Calculated properties

amorphous indium gallium zinc oxide with an atomic ratio of In:Ga:Zn = 5:1:6, nearest metal to an H on metal at an O vacancy holding one H (charge +1) by HSE06 on r2SCAN geometries (remark: such values missed their lab check; a learned potential made the glass) => mean abs(C_Q) of ⁷¹Ga for 6 sites with Ga as that atom 17.0 MHz, ⁷¹Ga nuclear quadrupole coupling constant C_Q (smallest absolute value, 6 sites with Ga in that position) 13.9 MHz, highest gallium-71 quadrupolar coupling magnitude C_Q across 6 sites where the atom is gallium 20.8 MHz, 1σ variability of the ⁷¹Ga QCC magnitude (C_Q) among 6 Ga sites 2.6 MHz